First-principles data

OH-terminated α-cristobalite SiO2(101) with 4.9 single Si-OH groups per nm², band of the Hf-O stretch of OH bonded to Hf (mixed with the bend of OH bonded to Hf; the 3rd highest in wavenumber of 3 such; 2 modes per cell) at the reacting site before the step Hf-O-H* + GaMe3 → Hf-O-GaMe2* + CH4 (earlier: HfCl4 binds at O-H and loses Cl as HCl, then H2O replaces the grafted group's Cl with OH, releasing HCl (three times)), 1.6 nm² cell; rev-vdW-DF2; mean length of the bonds involved in the stretch: 2.028 angstrom